Calculated properties

Compound, Space group, Case, Method, Result
Hf3Ge2, P4/mbm, at 2.5 GPa, HSE03, DOS near EF (about ±0.2 eV) 0.533 states/eV per atom
GaAl4N2As3, "I-4m2, #119", P = 3 GPa, HISS, computed minimum direct band gap 0.335 eV
In4GaAlN3As3, "Cm, #8", P = 5 GPa, rMS-RPBEl, computed band gap Eg 0.00 eV
Ni3AlZn2Ga, "C2/m, #12", (010) plane strained biaxially by -2.4%, DFT (PBEsol), atomic volume 12.5 Å³ per atom